First-principles data

Compound	Space group	Theory	Formation energy [eV atom⁻¹]
trigonal GaAl3N3As	P3m1, No. 156	r2SCAN	-0.8
orthorhombic Be2Mg2STe3	Pmm2, No. 25	r2SCAN	-0.8
hexagonal CuTaSn	P63/mmc, No. 194	PET-OMat-S (machine-learned potential)	0.2
monoclinic SrSe4	C2/c, No. 15	HSE06	-0.7